Crystal & Space group & System & Theory & Calculated electronic band gap [eV] \\
\hline
Sn7In2 (0001) surface & P-31m & thickness t = 8.6 Å & hybrid DFT (HSE06) & 0.0 \\